Simulation summary

ferroelectric orthorhombic hafnium(IV) oxide, substitutional W impurity at the Hf site, spin state with total moment 1 μB for defect charge +1 and 2 μB for defect charge 0 by HISS -> ΔQ (+1/0) 1.65 amu^½ Å, ΔR_max between charge states +1 and 0 0.10 Å
α-quartz silicon(IV) oxide, substitutional Ge impurity at the Si site neighboring a substitutional C impurity at the Si site, spin state with total moment 1 μB for defect charge -1 and 0 μB for defect charge -2 by hybrid DFT (HSE06) (remark: one charge is never the lowest (negative U); the same atoms are lower as another defect) -> ΔQ (-1/-2) 4.34 amu^½ Å, ΔR_max between charge states -1 and -2 0.38 Å
monoclinic ZrO2 in P21/c, Cd on Zr's site, net spin 0 μB at charge 0 and 1 μB at charge -1 by DD-r²SCAN (remark: one charge is never the lowest (negative U)) -> ΔQ (0/-1) 4.12 amu^½ Å, ΔR_max between charge states 0 and -1 0.70 Å
zincite (zinc monoxide), substitutional P impurity at the O site, spin state with total moment 1 μB for defect charge +4 and 0 μB for defect charge +3 by hybrid DFT (HSE06) (remark: it has rearranged away from the named sites; one charge is never the lowest (negative U); the same atoms are lower as another defect; an unsure charge correction) -> ΔQ (+4/+3) 9.47 amu^½ Å, ΔR_max between charge states +4 and +3 1.00 Å
beta-gallium sesquioxide, Ga monovacancy neighboring a substitutional N impurity at the O site, Ga site with 4 O neighbours at a mean 1.84 Å and O site with 3 Ga neighbours at a mean 1.91 Å, magnetic moment 1 μ_B at q = +3 and 0 μ_B at q = +2, metastable configuration at q = +2 by HISS (remark: one charge is never the lowest (negative U); the same atoms are lower as another defect; it has rearranged away from the named sites) -> ΔQ (+3/+2) 2.77 amu^½ Å, ΔR_max between charge states +3 and +2 0.18 Å
diamond cubic elemental silicon in Fd-3m, no. 227, substitutional O, spin state with total moment 1 μB for defect charge +1 and 0 μB for defect charge 0 by hybrid DFT (HSE06) (remark: it has rearranged away from the named sites) -> ΔQ (+1/0) 5.69 amu^½ Å, ΔR_max between charge states +1 and 0 0.68 Å
zinc-blende InP in F-43m, interstitial P, net spin 1 μB at charge 0 and 0 μB at charge -1 by DD-r²SCAN -> ΔQ (0/-1) 7.87 amu^½ Å, ΔR_max between charge states 0 and -1 0.39 Å
hafnium zirconate in Pc, no. 7, O monovacancy neighboring a substitutional Y impurity at the Zr site, on the O sublattice with 1 Hf and 2 Zr neighbours, average bond length 2.11 Å, total magnetization 0 μB for q = +1 and 1 μB for q = 0 by hybrid DFT (HSE06) -> ΔQ (+1/0) 3.05 amu^½ Å, ΔR_max between charge states +1 and 0 0.24 Å
4H-carborundum, C monovacancy neighboring a substitutional N impurity at the C site, hk configuration on the C sublattice, M = 0 μB (q = +1) and 1 μB (q = 0), metastable geometry in the +1 charge state by hybrid DFT (HSE06) -> ΔQ (+1/0) 1.63 amu^½ Å, ΔR_max between charge states +1 and 0 0.22 Å
anatase titanium(IV) oxide in I41/amd, no. 141, substitutional Al impurity at the Ti site, spin state with total moment 1 μB for defect charge 0 and 0 μB for defect charge -1 by hybrid DFT (HSE06) (remark: the same atoms are lower as another defect) -> ΔQ (0/-1) 2.25 amu^½ Å, ΔR_max between charge states 0 and -1 0.21 Å
rutile SnO2 in P42/mnm, Cr on Sn's site, net spin 2 μB at charge +2 and 1 μB at charge +1 by hybrid DFT (HSE06) (remark: the spin is unsure) -> ΔQ (+2/+1) 3.53 amu^½ Å, ΔR_max between charge states +2 and +1 0.21 Å
alpha-aluminum(III) oxide, O monovacancy neighboring a substitutional Ge impurity at the Al site, spin state with total moment 0 μB for defect charge +3 and 1 μB for defect charge +2, metastable form of the defect at charge +2 by DD-r²SCAN (remark: one charge is never the lowest (negative U); the pair isn't bound at some charges) -> ΔQ (+3/+2) 2.09 amu^½ Å, ΔR_max between charge states +3 and +2 0.17 Å
beta-trisilicon tetranitride in P63/m, no. 176, substitutional Ti impurity at the Si site neighboring a substitutional Mg impurity at the Si site, spin state with total moment 0 μB for defect charge 0 and 1 μB for defect charge -1, metastable form of the defect at charge -1 by HISS -> ΔQ (0/-1) 3.67 amu^½ Å, ΔR_max between charge states 0 and -1 0.66 Å
wurtzite gallium mononitride, substitutional Mg impurity at the Ga site neighboring a substitutional Be impurity at the Ga site, spin state with total moment 1 μB for defect charge +1 and 0 μB for defect charge 0 by hybrid DFT (HSE06) (remark: one charge is never the lowest (negative U); the spin is unsure) -> ΔQ (+1/0) 2.01 amu^½ Å, ΔR_max between charge states +1 and 0 0.17 Å
bixbyite yttrium sesquioxide, interstitial H atom, spin state with total moment 1 μB for defect charge 0 and 0 μB for defect charge -1, metastable form of the defect at charge 0 by HISS (remark: one charge is never the lowest (negative U)) -> ΔQ (0/-1) 3.14 amu^½ Å, ΔR_max between charge states 0 and -1 0.18 Å
zinc blende cadmium(II) telluride in F-43m, no. 216, substitutional Au impurity at the Cd site, spin state with total moment 1 μB for defect charge 0 and 0 μB for defect charge -1 by DFT (r2SCAN) -> ΔQ (0/-1) 3.23 amu^½ Å, ΔR_max between charge states 0 and -1 0.07 Å
O vacancy close to the Si(001)/HfSiO4 interface, interface 1: HfSiO4/top Si(001) face, depth into amorphous HfSiO4: 5.6 Å, site coordination: 1 Hf + 1 Si by hybrid DFT (HSE06) (remark: one site in one model; one charge is only metastable; not converged with the cell's size; a lower structure may be missing; this method missed its lab check; includes rebonding) -> ΔQ (+2/0) 22.3 amu^½ Å
w-aluminium nitride, substitutional Sb impurity at the N site, spin state with total moment 1 μB for defect charge +1 and 0 μB for defect charge 0 by DD-r²SCAN -> ΔQ (+1/0) 1.54 amu^½ Å, ΔR_max between charge states +1 and 0 0.20 Å
H interstitial near the o-Hf0.5Zr0.5O2(100)/a-Al2O3 interface, 1.4 Å into the orthorhombic Hf0.5Zr0.5O2 from interface 1, bonded to 1 O + 1 Zr at charge +1, bonded to 2 Hf + 1 Zr at charge -2 by hybrid DFT (HSE06) (remark: one site in one model; this method missed its lab check; includes rebonding) -> ΔQ (+1/-1) 9.8 amu^½ Å
diamond (carbon), substitutional O, spin state with total moment 1 μB for defect charge +1 and 0 μB for defect charge 0 by HISS (remark: the spin is unsure; may be a broken-symmetry spin state) -> ΔQ (+1/0) 1.64 amu^½ Å, ΔR_max between charge states +1 and 0 0.30 Å
an N vacancy near the interface of pseudomorphic Al0.5Ga0.5N on GaN(0001), 0.9 Å into the GaN from interface 2, the N face, (000-1), of GaN against Al0.5Ga0.5N, at a site bonded to 1 Al + 3 Ga by hybrid DFT (HSE06) (remark: one site in one model; this method missed its lab check; includes rebonding) -> ΔQ (+3/+1) 7.4 amu^½ Å
sphalerite zinc monoselenide, substitutional Cr impurity at the Zn site, spin state with total moment 4 μB for defect charge 0 and 5 μB for defect charge -1 by DFT (r2SCAN) -> ΔQ (0/-1) 2.85 amu^½ Å, ΔR_max between charge states 0 and -1 0.10 Å
zinc-blende GaAs in F-43m, B on Ga's site next to a vacancy of As, net spin 0 μB at charge +3 and 1 μB at charge +2 by DD-r²SCAN (remark: one charge is never the lowest (negative U)) -> ΔQ (+3/+2) 4.94 amu^½ Å, ΔR_max between charge states +3 and +2 0.38 Å
bixbyite diindium trioxide in Ia-3, no. 206, substitutional Se impurity at the O site, spin state with total moment 0 μB for defect charge +6 and 1 μB for defect charge +5 by HISS (remark: it has rearranged away from the named sites; one charge is never the lowest (negative U); an unsure charge correction) -> ΔQ (+6/+5) 7.78 amu^½ Å, ΔR_max between charge states +6 and +5 1.33 Å